Computed values

Fe10Si, thin film exposing the (100) face, ~10 Å thick, outermost Fe replaced by Ni; DFT-r2SCAN; work function 4.4 eV
Pt5TlAs in P4/mmm, neutral Tl vacancy, 28-atom cell; DFT-r2SCAN; mean outward relaxation of the nearest neighbours around the defect -0.089 Å; displacement d_max of the most displaced host atom 0.120 Å
aluminate sodalite Al6Cd4O12S, neutral Cd antisite on the Al site (Cd_Al), 46 atoms/cell; evGW@r2SCAN; calculated widest gap in the density of states around EF 2.381 eV
AsIn5Sb4 in Cm; MACE-MPA-0+D3(BJ) (machine-learned potential); lowest zone-centre optic mode frequency (negative when imaginary) 38.67 cm⁻¹
Co2HfSi2 in Fmmm; optB88-vdW; DOS within ~0.4 eV of EF 0.558 states/eV per atom
CdS3SeZn3(010) surface in Cm, 9.8 Å thick; N12-SX; calculated band gap 3.3 eV
FeGa5Ru4(110) surface in P4/mmm, 6.3 Å thick; DFT-PBEsol; magnetic moment 0.2 Bohr magnetons per atom
HgSSeZn(11-20) surface in R3m, 6.0 Å thick; PET-OMAD-S (machine-learned potential); surface energy per unit area 0.3 J/m²
AlLuMgO4(11-20) surface in R3m, 6.7 Å thick; HISS; ionization energy 7.2 eV
AlCTi2(11-20) surface in R3m, 4.5 Å thick; DFT-HSE06; DOS within ~0.2 eV of EF 0.539 states/eV per atom
BiMoTi2 in P4/mmm; TM; DOS within ~0.4 eV of EF 0.736 states/eV per atom
Fr3Sb in I4/mmm; DFT-PBEsol; V/N 49 A^3/atom
MoTaW4(10-10) surface in P-3m1, 11.7 Å thick; DFT-HSE06; work function 4.3 eV
SiSnTe2Zr2 in P-4m2, neutral Te monovacancy (V_Te), 24-atom supercell, referenced to the pure elements; DFT-r2SCAN; formation energy 3.0 eV
D022 niobium trialuminide(100) surface, 7.6 Å thick; vdW-DF-cx (remark: doubtful: it includes the strain energy of another functional's geometry); surface energy per unit area 2.4 J/m²
Ruddlesden-Popper Ba2O4Zr in I4/mmm, Sc incorporated on the Ba sublattice (Sc_Ba), 1 of 10 replaced; DFT-r2SCAN; mean dopant-site bond length (CN = 9) 2.733 Å; relative change in volume per atom -2.073 %